| compound | symmetry | theory | result |
|---|---|---|---|
| trigonal ordered HfS1.5Te0.5 | P3m1, #156 | HSE06+D3(BJ) | density of states N(E) averaged over approximately E_F ± 0.2 eV 0.160 states/eV per atom |
| trigonal C1 Ge5 Sn6 | P3m1, #156 | r²SCAN | density of states N(E) averaged over approximately E_F ± 0.4 eV 0.214 states/eV per atom |